With r2SCAN molecular dynamics, we obtain for one impact of a neutral 25 eV N atom on reconstructed clean β-Si3N4(0001) (θ = 0°, aim point 0.1 Å from the topmost Si, impact parameter 0.10 Å to an Si 0.6 Å below the top and 1.66 Å to an N at the top, T = 0 K, depth positive below the host's top atom, negative above) (remark: one trajectory, not a mean) a r(projectile–nearest atom) at t = 0.5 fs of 3.31 Å, a r(projectile–nearest atom) at t = 3.9 fs of 2.78 Å, a r(projectile–nearest atom) at t = 7.3 fs of 2.21 Å, a r(projectile–nearest atom) at t = 10.7 fs of 1.59 Å, a r(projectile–nearest atom) at t = 14.2 fs of 1.12 Å and a r(projectile–nearest atom) at t = 17.6 fs of 1.46 Å.
Calculations on one impact of a neutral 50 eV Ar atom on pristine ruthenium (0001) surface (perpendicular impact on a slab at 0 K, lateral offsets of 1.49 and 1.54 Å from two uppermost Ru atoms, depth positive below the highest host atom and negative above) with r2SCAN molecular dynamics (remark: one trajectory, not a mean) yield a r(projectile–nearest atom) at t = 0.8 fs of 4.10 Å, a r(projectile–nearest atom) at t = 5 fs of 3.50 Å, a r(projectile–nearest atom) at t = 9.2 fs of 2.93 Å, a r(projectile–nearest atom) at t = 13.4 fs of 2.39 Å, a r(projectile–nearest atom) at t = 17.8 fs of 1.94 Å and a r(projectile–nearest atom) at t = 22.7 fs of 1.65 Å.
Calculations on one impact of a neutral 25 eV Kr atom on half-monolayer O on Mo(110), (2×1) structure with O in threefold-coordinated hollow sites (incident along the normal, on a line that passes 0.97 Å from Mo 0.1 Å below the top and 1.70 Å from Mo at the top, slab at 0 K, depths below the host's highest atom, negative above it) with r2SCAN molecular dynamics (remark: one trajectory, not a mean) yield a r(projectile–nearest atom) at t = 54.9 fs of 2.01 Å, a r(projectile–nearest atom) at t = 87.9 fs of 2.50 Å, a r(projectile–nearest atom) at t = 114.9 fs of 2.91 Å, a r(projectile–nearest atom) at t = 141.9 fs of 3.23 Å, a r(projectile–nearest atom) at t = 189.9 fs of 3.77 Å and a r(projectile–nearest atom) at t = 213.9 fs of 3.98 Å.
Calculations on one impact of a neutral 25 eV Cl atom on Si(100)-(2×1):F with one F per dimer Si atom (incidence normal to the surface, impact site 0.1 Å from the uppermost Si atom, passing 0.59 Å from F sitting 1.5 Å above the top and 0.10 Å from Si sitting at the top, target at 0 K, depths relative to the host's topmost atom, positive down) with r2SCAN molecular dynamics (remark: one trajectory, not a mean) yield a r(projectile–nearest atom) at t = 34.1 fs of 2.07 Å, a r(projectile–nearest atom) at t = 44.4 fs of 1.93 Å, a r(projectile–nearest atom) at t = 140.9 fs of 2.28 Å, a r(projectile–nearest atom) at t = 251.8 fs of 1.91 Å, a r(projectile–nearest atom) at t = 338 fs of 1.96 Å and a r(projectile–nearest atom) at t = 456.8 fs of 2.33 Å.